{"formula": "(COS)(CO2)7", "sg": "#1", "xc": "r2SCAN+rVV10", "formation energy from the elements [eV/atom]": -1.27}
{"formula": "CuHf4Ge4Se12", "sg": "#160", "xc": "r2SCAN+D4", "modulus of rigidity [GPa]": 24, "Young's modulus E [GPa]": 58}
{"formula": "AlWO4", "sg": "#14", "xc": "r2SCAN+U", "bulk modulus [GPa]": 249}
{"formula": "Ba2Pt", "sg": "#62", "case": "(201) face", "xc": "DFT (r2SCAN)", "work function Φ [eV]": 2.42}
{"formula": "Y7CdGa16", "sg": "P6/mmm", "xc": "DFT (r2SCAN)", "density [g/cc]": 6.15, "ΔE vs. competing phases [meV atom⁻¹]": 46, "cohesive energy (E_coh) [eV/atom]": 3.77, "N(EF) [per eV per atom]": 0.30}
{"formula": "BiSc6Se4", "sg": "#63", "xc": "DFT (r2SCAN)", "formation energy from the elements [eV/atom]": -1.47}
{"formula": "titanium monosulphide (TiS)", "sg": "#187", "xc": "DFT (r2SCAN)", "modulus of rigidity [GPa]": 107, "Young's modulus E [GPa]": 259}
{"formula": "AgReO3", "sg": "#216", "xc": "DFT (r2SCAN)", "formation energy from the elements [eV/atom]": -1.19}
{"formula": "Ti4Re3Pd", "sg": "#123", "case": "(201) face", "xc": "DFT (r2SCAN)", "work function Φ [eV]": 4.55}
{"formula": "cesium hexaiodotitanate double perovskite", "xc": "DFT (r2SCAN)", "atomic volume [Å³ per atom]": 43.9}
{"formula": "Hg3GaF6", "sg": "#166", "xc": "r2SCAN+rVV10", "formation energy from the elements [eV/atom]": -1.88}
{"formula": "FeVSi2O6", "sg": "#61", "xc": "r2SCAN+U", "largest local moment [μ_B]": 3.37, "volume magnetization μ0M [T]": 0.00, "ferromagnetic stabilization energy relative to the lowest competing magnetic order [meV per magnetic atom]": -74}